Simulation summary

## octafluorocyclobutane adsorbed on aminated monoclinic HfO2(001), with 3.8 bridging NH2 and 3.8 bridging OH per nm², undissociated, 0.95 molecules/nm²
RPBE-D3//r2SCAN+rVV10 results
remark: not checked against measurements; the surface is metastable, as it has a lower form
adsorption energy (negative if bound): -0.24 eV